formula	symmetry	case	method	result
orthorhombic Hg₃Cs₂Te₄	No. 60	no spin	r²SCAN+rVV10	formation energy from the elements -0.64 eV atom⁻¹
Sr4CaPtHg2	Fmmm	-	r2SCAN	net magnetization 0.00 μ_B/atom
CrAsO4	I41md	-	r2SCAN	volume 9.6 Å³ per atom
Ta2N	Pbcn	no spin	r2SCAN	volume 13.3 Å³ per atom